{"compound": "4H-SiC", "system": "B_Si-O_i, 4H polytype, charge -1, Cs symmetry, local vibrational mode: the 2nd highest of 5, mostly of atoms other than the defect's B and O", "method": "r2SCAN meta-GGA", "remark": "may lie within the host's longitudinal optical band", "harmonic vibrational frequency shift on substituting ¹⁰B for the defect's ¹¹B [cm-1]": 1.7, "¹²C→¹³C isotope shift of the harmonic frequency for one C atom 1.75 Å from the defect's B [cm-1]": -25.9}
{"compound": "ordered Hf0.5Zr0.5O2", "space_group": "P-1", "system": "As_O, an ordered alloy, on the 2i site with 1 Hf + 2 Zr + 1 O neighbours at a mean 2.20 Å", "method": "DD-RSH-CAM", "remark": "the carriers may be the host's own; a charge may not be stable; this method missed its lab check", "transition level (−/3−) above E_v [eV]": 6.18, "transition level (−/3−) below E_c [eV]": 0.35}
{"compound": "V atom dissolved interstitially in amorphous TaB2", "system": "relaxed from the largest voids, mean over sites", "method": "r2SCAN meta-GGA", "remark": "a learned potential made the glass", "electrons lost by V at the lowest-barrier hop's transition state (Bader analysis) [e]": 0.90, "Bader volume of V at the transition state of the easiest hop [Å3]": 9.8, "μ(V) at the saddle point, lowest-barrier hop [μB]": 0, "d_NN(V) at the saddle point of the lowest-barrier hop [angstrom]": 2.07}
{"compound": "amorphous In-Ga-Zn-O (In:Ga:Zn = 1:3:6)", "system": "Ga atom (bonded to 5 O; to 4 O without the defect; 2.57 Å from the defect) at interstitial H (charge -1; as a hydroxyl; nearest metals Zn at 2.3 Å, Zn at 2.5 Å, Ga at 2.6 Å, Ga at 2.6 Å and Zn at 2.7 Å)", "method": "r2SCAN meta-GGA", "remark": "not checked against measurements; a learned potential made the glass; it may ionize in a larger cell; metals trap two of the electrons, and in HSE06 such forms are almost never as stable as charge +1; without the cell's charged background, about 0.2 eV higher per unit of positive charge; with the core hole its sign may differ", "ΔE_B(Ga 1s, initial state) with respect to the pristine-film Ga average [eV]": 0.20, "initial-state Ga 1s core-level binding energy shift relative to the same atom in the defect-free structure [eV]": -0.12}
{"compound": "amorphous In-Zn oxide (In:Zn = 2:1)", "system": "O atom (neighbours Zn at 1.94 Å (which has 4 O), In at 2.11 Å (6 O), In at 2.15 Å (5 O)), defect-free, quenched sample 3, 1 eV broadening, energy scale calibrated to ZnO's measured peak", "method": "LAK with a full core hole on r2SCAN geometries", "remark": "not checked against measurements; a learned potential made the glass", "σ_peak (O K-edge absorption, 1st of 2 peaks) [Mb]": 0.79, "absolute height of the 2nd of 2 peaks in the oxygen K-edge absorption spectrum [Mb]": 0.74}
{"compound": "SiH3CH3* → SiH2CH3* + H* on Si-terminated C54-TiSi2(111) with 5.9 I/nm² preadsorbed", "system": "1.36 nm² cell", "method": "optB88-vdW//rev-vdW-DF2", "remark": "not checked against measurements; the surface itself rearranges; the layer has a lower arrangement that the search missed", "reaction energy for separately adsorbed reactants and products [eV]": 0.06}
{"compound": "the gas-phase oxidative addition Pt(CH3)2(cod) + HF → PtH(CH3)2(cod)F", "system": "cod: 1,5-cyclooctadiene", "method": "r2SCAN-D4//ωB97X-D3(BJ)", "remark": "the same calculation in ωB97M-V missed its lab check on activation energies; a far lower saddle may exist", "activation enthalpy ΔH‡ at 298 K for the singlet pathway from isolated reactants [kJ/mol]": 153.3}
{"compound": "H3O⁺-promoted hydrolysis of the Si–N bond of the Si3N4 model cluster Si(NH2)2(OH)-NHSiH3 in water", "system": "2 further explicit waters, etchant at 1 mol/L, an alternative to the lowest path found, associative path", "method": "ωB97M-V/SMD//B3LYP-D4", "remark": "this method missed its lab check; the vibrations don't confirm a saddle; ωB97M-V's Si-N barriers are far below those from measured etch rates", "free energy of activation ΔG_act (25 °C, max. rise from reactants or any prior minimum) [kJ/mol]": 74.6}
{"compound": "transition state of the gas-phase insertion WH2Cp2 + SiF2 → WH(SiHF2)Cp2", "system": "singlet path", "method": "ωB97X-D3(BJ)", "unsigned imaginary frequency ν_i [cm-1]": 759, "Hirshfeld partial charge summed over the first reactant's atoms [e]": 0.35, "unsigned net spin population on reactant 1's atoms": 0.27}
{"compound": "the reaction Al(CH3CH(CH2)CH3)F2* → AlF2* + CH3CH(CH2)CH3* on D023-ZrAl3(110)", "method": "non-spin-polarized r2SCAN+rVV10//rev-vdW-DF2 in VASP", "remark": "the same calculation in rev-vdW-DF2 missed its lab check; these minima needn't be the lowest", "intrinsic forward barrier from the minimum immediately before the transition state [eV]": 0.056, "reverse barrier height measured from the first local minimum past the saddle point [eV]": 0.037}
{"compound": "missing silicon atom with 3 added H near the interface of amorphous SiO2 on amorphous InGaZnO4", "system": "1.8 Å into the amorphous SiO2 from interface 1", "method": "HSE06 hybrid DFT", "remark": "one site in one model; a metastable level; includes a wider rearrangement of the stack; an unsure charge correction; this method missed its lab check", "0/-1 trap level above the valence band edge of amorphous InGaZnO4 [eV]": 1.31}
{"compound": "homogeneous gas reaction in which Ga(C2H5)2(CH3) and Al(CH3)3 swap ligands to yield Ga(C2H5)(CH3)2 and Al(C2H5)(CH3)2", "method": "collision-limit rate theory on ωB97M-V//ωB97X-D3(BJ)", "remark": "not checked against measurements; no saddle was found, and the real rate may be far lower", "log10 of an upper limit on the rate constant (cm³ molecule⁻¹ s⁻¹) at 100 °C in the high-pressure limit": -9.6, "log10 of an upper limit on the rate constant (cm³ molecule⁻¹ s⁻¹) at 200 °C in the high-pressure limit": -9.5, "log10 of an upper limit on the rate constant (cm³ molecule⁻¹ s⁻¹) at 300 °C in the high-pressure limit": -9.5, "log10 of an upper limit on the rate constant (cm³ molecule⁻¹ s⁻¹) at 400 °C in the high-pressure limit": -9.4}